Computed values

PBEsol on rescaled r2SCAN geometries run on TaSi2 (space group P6222), interstitial N, under 1 bar of N2, if no compound forms (remark: not checked against measurements) finished: log10 of the nitrogen solubility (atoms per host atom) at 100 °C = -27.1, log10 of the nitrogen solubility (atoms per host atom) at 400 °C = -17.2, log10 of the nitrogen solubility (atoms per host atom) at 800 °C = -12.5
RPBE on rescaled r2SCAN geometries run on hexagonal Ti2AlC (space group P6_3/mmc, #194), interstitial nitrogen (N(i)), at 1 bar N2, assuming no compound formation (remark: not checked against measurements; beyond the dilute limit, so only a formal value) finished: log10 of the nitrogen solubility (atoms per host atom) at 100 °C = 5.8, log10 of the nitrogen solubility (atoms per host atom) at 400 °C = 0.9, log10 of the nitrogen solubility (atoms per host atom) at 800 °C = -1.2